Calculated properties

With PBEsol, we obtain for Rh4Ni (space group I4/mmm) a density of states N(E) averaged over approximately EF ± 0.4 eV of 1.517 states/eV per atom.
Calculations on the point defect Ir_Al in Cr3Si-type AlNb₃ (1 in 8) with r2SCAN yield an a-axis length of 5.177 Å, a mean dopant-site bond length (CN = 12) of 2.886 Å and a relative change in mean atomic volume of -0.402 %.
Calculations on the (110) Al₂Ag₅ surface (space group No. 139) (8.7 Å film) with HSE06 yield a density of states N(E) averaged over approximately EF ± 0.2 eV of 0.235 states/eV per atom.
Calculations on the point defect Rb_Ba in MgBaSiS₄ (space group No. 11) (1 in 4) with r2SCAN (remark: doubtful) yield a substitutional energy of 2.94 eV.